With HSE06 on r²SCAN geometries, we obtain for an In atom (bonded to 4 O at 1.98 to 2.12 Å) in amorphous In-Ga-Zn oxide (In:Ga:Zn = 4:2:3) (defect-free, quenched sample 2) (remark: such values missed their lab check, which had only other elements; a learned potential made the glass) a ¹¹⁵In nuclear quadrupole coupling constant (C_Q) of -382 MHz.